compound	space group	system	theory	remark	ionisation energy [eV]
löllingite (FeAs2)	-	(101) surface, outermost layer As, subsurface Fe, from the bulk band edges	DFT (r2SCAN)	-	5.0
MgHg3Te4	P-43m	(210) surface, ending in half a plane of Hg over half a plane of Te, Mg (out of MgHg) and 2 Te, from the bulk band edges	hybrid DFT (HSE06)	-	5.3
triclinic O10 Sn4 Ti1	P-1	(112) surface, outermost layer 5 O, subsurface Ti2Sn8O10, from the bulk band edges	DFT (r2SCAN)	-	7.8
NdZnAsO	P4/nmm	(101) surface, ending in As over ZnO, from the bulk band edges	hybrid DFT (HSE06)	4f levels left out	5.0
PbTi3O7	P21/m	(100) surface, ending in half a plane of Pb over O, from the bulk band edges	hybrid DFT (HSE06)	-	6.0
α-LaB3O6	-	(010) surface, outermost layer 2 B, subsurface 2 O, from the bulk band edges	DFT (r2SCAN)	-	7.4
rhombohedral Bi1 In1 Se2	R3m	(01-12) surface, outermost layer a half-occupied layer of In, subsurface Se, from the bulk band edges	r²SCAN+rVV10	-	4.3
rhombohedral ordered Ga0.5Al0.5BO3	R-3	(01-12) surface, outermost layer a half-occupied layer of O, subsurface a half-occupied layer of B2O2, a half-occupied layer of O and GaAl, from the bulk band edges	DFT (r2SCAN)	-	8.8
AsPO5	P212121	(011) surface, ending in O over O, P and 2 O, from the bulk band edges	DFT (r2SCAN)	-	9.0
orthorhombic Na3 Nb1 S4	Fdd2	(010) surface, outermost layer S, subsurface S, S and Na, from the bulk band edges	DFT (r2SCAN)	-	6.4
monoclinic ordered CuInSe1.5S0.5	C2	(20-1) surface, outermost layer Se, subsurface In, from the bulk band edges	hybrid DFT (HSE06)	-	5.6
monoclinic K1 O8 S2 V1	C2/m	(100) surface, outermost layer O, subsurface O, from the bulk band edges	hybrid DFT (HSE06)	-	8.3
monoclinic C9H4MnN2O4	P21/c	(10-2) surface, outermost layer OH, subsurface H, from the bulk band edges	r²SCAN+rVV10	-	5.1
rocksalt SrSe	Fm-3m	(110) surface, outermost layer SrSe, subsurface SrSe, from the bulk band edges	hybrid DFT (HSE06)	-	5.1
triclinic Ba1 F1 Sb1 Se2	P-1	(001) surface, outermost layer Se, subsurface Sb2Se, from the bulk band edges	hybrid DFT (HSE06)	-	6.0
monoclinic As2 O8 Si1 Sr1	C2/m	(11-2) surface, outermost layer O, subsurface O, from the bulk band edges	hybrid DFT (HSE06)	-	9.1
YSc3O6	P21/m	(001) surface, ending in O over ScO, from the bulk band edges	hybrid DFT (HSE06)	-	6.5
Ti2Pt2GaBi	I-42d	(101) surface, ending in half a plane of Pt over TiBi, from the bulk band edges	DFT (r2SCAN)	-	4.5
monoclinic Be1 Cu1 Ga1 Se3	Cm	(010) surface, outermost layer Be1 Cu1 Ga1 Se3, subsurface Be1 Cu1 Ga1 Se3, from the bulk band edges	hybrid DFT (HSE06)	-	5.4
monoclinic Ag2 S2 Se2 Si1 Sr1	C2	(10-1) surface, outermost layer Se, subsurface S, from the bulk band edges	DFT (r2SCAN)	-	4.9
cubic Rh1 Sc1 Zn4	F-43m	(111) surface, outermost layer 3 Zn, subsurface Rh, from the bulk band edges	DFT (r2SCAN)	-	4.1
cubic Ge1 Ni4 O8 Ti1	F-43m	(111) surface, outermost layer a half-occupied layer of Ni, subsurface 4 O and Ti, from the bulk band edges	r²SCAN+U	-	5.0
orthorhombic Mn1 O8 Sc2 Te1	Cmmm	(010) surface, outermost layer 2 O, subsurface MnSc2TeO4, from the bulk band edges	r²SCAN+U	-	7.7
monoclinic Al2 Ca3 P4	C2/c	(001) surface, outermost layer a half-occupied layer of Ca, subsurface Al, from the bulk band edges	hybrid DFT (HSE06)	-	4.1